First-principles data

[GFN1-xTB (tight binding)] Ga3AlN4 (P-43m), +0.8% isotropic strain within the (001) plane (remark: without LO-TO splitting): top zone-centre optical mode = 470 cm-1
[r²SCAN] Sn4SiGe5 (Imm2): ΔE_f = 0.1 eV/atom
[GGA-PBEsol] FeCo2 (R3m), -3% isotropic strain within the (10-10) plane: volume per atom = 11 A^3/atom
[RPBE] CdMg2Se3 (P-3m1): lowest zone-center optical phonon frequency (negative if imaginary) = 53.31 cm-1
[PBEsol+U] NaFeO2 (C2/m), +2% isotropic strain within the (001) plane: maximum local spin moment = 4.137 μ_B [measured: unstrained NaFeO2 (β, Pna21): ordered moment = 4.2 μB (for Fe, 290 K)]
[WC] CoNiSi2 (P2_1) (remark: doubtful: it includes the strain energy of another functional's geometry): ΔE_f = -0.6 eV/atom
[CHGNet 0.3.0 (machine-learned potential)] TaC (P63/mmc): lowest zone-center optical phonon frequency (negative if imaginary) = 81.10 cm-1
[GGA-PBEsol] NbRuCo2 (Pmm2), ε_[100] = -0.5%, uniaxial: longest Nb–X distance (X = first-shell neighbor) = 2.668 Å, avg. transverse strain ε_T = 0.183 %
[GGA-PBE] Mn2FePt9 (P4/mmm): DOS within ~0.4 eV of E_F = 0.796 states/eV per atom, spin polarisation near the Fermi level = 4.26 %, maximum local spin moment = 3.832 μ_B
[r²SCAN] SnSi5C6 (C2), pressure: 5 GPa: lattice constant a = 9.896 Å, unit-cell edge length b = 4.437 Å, cell parameter along the c axis = 6.267 Å, mass density = 4.210 g cm⁻³, average nearest-neighbor distance ⟨d_NN⟩ = 1.890 Å, minimum distance from Sn to its nearest neighbors = 2.097 Å
[PBE+D3(BJ)] P4SeS5 (Cm), pressure: 2 GPa: volume per atom = 18 A^3/atom
[HSE06@PBE] Zn3CdS2SeTe (Cm), +1% isotropic strain within the (001) plane: computed bandgap energy = 1.3 eV
[AM05] Ir2ZnB2 (I4/mmm) (remark: doubtful: it includes the strain energy of another functional's geometry): ΔE_f = -0.3 eV/atom
[LDA] cubic perovskite BaZrO3, pressure: 3 GPa: static dielectric constant = 55 [measured: BaZrO3 (perovskite, Pm-3m) at ambient pressure: static permittivity = 43 (298 K)]
[PBE+D3(BJ)] In2SbBi (P4mm), +0.75% isotropic strain within the (001) plane: strain energy = 0.762 meV per atom, avg. in-plane stress (+ = tension) = 0.462 GPa
[rSCAN] rutile-type CaBr2 (P4_2/mnm), ε_[110] = +2%, uniaxial: harmonic average of the effective mass of holes over crystal directions = 1.642 m_e